Computed values

* amorphous In-Ga oxide (In:Ga = 1:5), O atom (bonded to 1 In and 2 Ga; 3.99 Å from the defect) at an O vacancy (charge +2; the missing O was bonded to 3 Ga; nearest metals Ga at 2.1 Å, Ga at 2.6 Å, Ga at 2.7 Å, Ga at 3.1 Å and Ga at 3.4 Å): LAK on r2SCAN geometries (remark: such values missed their lab check; a learned potential made the glass; includes a lasting rearrangement of the glass; the sign means little, as η is near 1) C_Q (e²qQ/h) of ¹⁷O -2.30 MHz